Simulation summary

hexagonal Sr-Hg compound SrHg3 (P6_3/mmc, no. 194), Ba on the Sr site, 16.7% Ba doping
functional: TM
density of states within about 0.4 eV of the Fermi energy: 0.559 states/eV per atom

Cs2TaBrCl3I2 (Fmm2)
functional: PBEsol
E_form: -1.5 eV per atom

PtSSe (P-3m1), sheet, 2 layers
functional: LDA
remark: doubtful
ionization potential: 6.1 eV

tetragonal barium ruthenium zinc nitride Ba2RuZnN (P4/mmm, no. 123), O on the N site, 1 of 6 replaced
functional: HSE06
substitution energy: -2.5 eV

monoclinic Sr-Au-Ag compound SrAu8Ag3 (Cm, no. 8), Li on the Ag site (next to 4 Ag and 12 Au), 11.1% Li doping
functional: r²SCAN
cell length a: 9.559 Å
b: 5.513 Å
lattice parameter c: 9.621 Å
average distance from the dopant site to its 16 nearest neighbors: 3.229 Å
change in average atomic volume: 0.024 %

monoclinic Bi2Si2O7 (C2/m, no. 12)
functional: r²SCAN+D3(BJ)-ATM
CBM effective mass: 0.70 m0

rhombohedral cesium tin oxide Cs2Sn2O3 (R-3m, no. 166)
functional: DD-RSH-CAM
calculated largest eigenvalue gap in the neighborhood of the Fermi level: 2.510 eV
calculated gap between the highest occupied and lowest unoccupied levels: 2.510 eV

Ti3Ge2 (P4/mbm)
functional: PBEsol
E_form: -0.7 eV per atom

tetragonal Nb-Rh-Pt compound Nb4RhPt3(1 1 0) surface (P4/mmm, no. 123), t_film = 9.9 Å
functional: r²SCAN+SOC
WF: 4.4 eV

tetragonal indium aluminum arsenide In5Al2As7 (I-4m2, no. 119), Hg on the In site (site 1 of 3), 1 of 10 replaced
functional: RS-DDH
remark: doubtful
M_tot per cell: 0.000 μ_B
highest spin moment of any atom: 0.000 μ_B

full-Heusler ScPd2Sn(1 1 0) surface, t_film = 4.6 Å
functional: optB88-vdW
density of states within about 0.2 eV of the Fermi energy: 0.638 states/eV per atom

Co6HfTi2Si6 (Fmmm)
functional: r²SCAN
E_form: -0.6 eV per atom

orthorhombic V-Cr-Mn compound V3Cr3Mn2 (Pmmm, no. 47), neutral vanadium-site vacancy (site 2 of 3), 32 atoms per supercell
functional: r²SCAN+rVV10
density of states within about 0.4 eV of the Fermi energy: 0.739 states/eV per atom

trigonal tin germanide SnGe5 (P3m1, no. 156), neutral antisite Sn on the Ge sublattice (site 5 of 10), supercell of 48 atoms, under tin-rich conditions
functional: mBEEF
remark: doubtful: it includes the strain energy of another functional's geometry
E_form: 0.2 eV

cubic iron cobalt gallium silicide FeCoGaSi(1 1 0) surface (F-43m, no. 216), t_film = 3.9 Å
functional: r²SCAN
spin polarization around the Fermi energy: -48.93 %
highest spin moment of any atom: 2.566 μ_B

L21 NbCo2Al, neutral Nb-site vacancy, 32 atoms per supercell
functional: PBEsol
mean outward displacement of first-shell atoms from the defect site: 0.052 Å
largest displacement magnitude among host-lattice atoms: 0.074 Å

monoclinic nickel gold telluride NiAuTe4 (P2/m, no. 10)
functional: MS1
density of states within about 0.4 eV of the Fermi energy: 0.512 states/eV per atom

orthorhombic ordered Mg0.5Zn0.5Se(1 0 0) surface (Pmn2_1, no. 31), t_film = 4.1 Å
functional: LDA
calculated VBM–CBM gap: 2.7 eV

tetragonal AcZnPO(1 0 0) surface (P4/nmm, no. 129), t_film = 14.3 Å
functional: PBEsol
ionization potential: 3.8 eV

rhombohedral Fe-Pt-Ni compound Fe2PtNi(11-20) surface (R-3m, no. 166), t_film = 7.8 Å
functional: EAM (force field)
γ_surf: 2.4 J/m2

orthorhombic MnSbS2Cl (Pnma, no. 62), P on the S site (5-fold site), 1 of 16 replaced
functional: PBEsol
remark: not the ground state
M_tot per cell: 39 μ_B
highest spin moment of any atom: 4.260 μ_B

triclinic ordered In0.5Al0.5Se(1 0 0) surface (P-1, no. 2), t_film = 9.9 Å
functional: HSE06
calculated VBM–CBM gap: 1.7 eV

TaCuGaAl (Pmmm), neutral Ga-on-Cu antisite, 32-atom cell
functional: PBEsol
density of states within about 0.4 eV of the Fermi energy: 0.285 states/eV per atom

Hf2ZrIrAu2Al3 (Amm2), (010) surface, 11.6 Å film
functional: r²SCAN
WF: 3.7 eV

cubic Ag-Cu-Sn compound AgCu4Sn (F-43m, no. 216), Ge on the Sn site, 1 of 4 replaced
functional: PBEsol
substitution energy: 0.7 eV

tetragonal Ta-Nb-In compound TaNbIn(1 0 0) surface (I4mm, no. 107), t_film = 6.9 Å
functional: PET-OMAD-S (machine-learned potential)
γ_surf: 2.2 J/m2

tetragonal cesium magnesium manganese chloride Cs2MgMnCl6 (I4/mmm, no. 139)
functional: PBEsol+DMFT
max. long-lived d moment (PM state): 4.876 μ_B
largest instantaneous d-shell moment m_inst: 4.888 μ_B

rhombohedral Nb-Fe-Co compound Nb2Fe3Co (R-3m, no. 166)
functional: PBEsol
density of states within about 0.4 eV of the Fermi energy: 1.307 states/eV per atom
spin polarization around the Fermi energy: 1.51 %
highest spin moment of any atom: 1.022 μ_B

orthorhombic ordered In0.2Ga0.8Sb(1 0 0) surface (Imm2, no. 44), t_film = 4.4 Å
functional: HSE06
ionization potential: 5.2 eV

monoclinic BiSb5Se6Te3 (Cm, no. 8), 2D sheet, 1L
functional: LDA
electron affinity: 4.9 eV

NaSr2TlCl6 (R3), Zn substituting for Tl, 1 in 4
functional: SCAN+rVV10
calculated largest eigenvalue gap in the neighborhood of the Fermi level: 2.207 eV
calculated gap between the highest occupied and lowest unoccupied levels: 1.148 eV

tetragonal iridium indium oxide IrIn2O6(0 0 1) surface (P4_2/mnm, no. 136), t_film = 19.7 Å
functional: PBEsol
magnetic moment: 0.0 μ_B/atom